Within r2SCAN, a Ga atom (with a share of the trapped electrons; neighbours O at 1.87, 1.95 and 1.97 Å; nearest metal In at 2.65 Å; 1.81 Å from the defect) at an O vacancy holding one H (charge -1; as H on metal; the missing O was bonded to 2 In and 1 Ga; nearest metals In at 1.6 Å, Ga at 1.8 Å, In at 2.2 Å, In at 3.5 Å and In at 3.5 Å) in amorphous In-Ga oxide (In:Ga = 2:1) (remark: a learned potential made the glass; it may ionize in a larger cell; metals trap two of the electrons, and in HSE06 such forms are almost never as stable as charge +1) is found to have an increase in s-electron count within the atomic sphere relative to the same atom without the defect of 0.11.
A Zn atom (with a share of the trapped electrons; neighbours O at 1.90 and 2.01 Å; nearest metal In at 2.55 Å; 1.17 Å from the defect) at an O vacancy (charge 0; the missing O was bonded to 1 In and 2 Zn; nearest metals Zn at 1.2 Å, In at 1.8 Å, Zn at 2.5 Å, Zn at 3.3 Å and Zn at 3.3 Å) in amorphous In-Ga-Zn oxide (In:Ga:Zn = 2:1:3) was studied in r2SCAN (remark: a learned potential made the glass), where its increase in s-electron count within the atomic sphere relative to the same atom without the defect equals 0.11.